DFT results

SnZr2HfSe8 (P-3m1, no. 164), Hf-site Nb, 1 of 4 replaced
functional: r2SCAN+D3(BJ)
lattice constant a: 3.777 Å
lattice constant c: 24.73 Å
mean distance from the doped site to its 6 nearest neighbours: 2.643 Å
change in volume per atom: -0.757 %

MgRh2BiO6 (R3), C substituting for O (3-fold site), 1 in 24
functional: r2SCAN meta-GGA
lattice constant a: 5.412 Å
lattice constant c: 13.60 Å
change in volume per atom: 1.051 %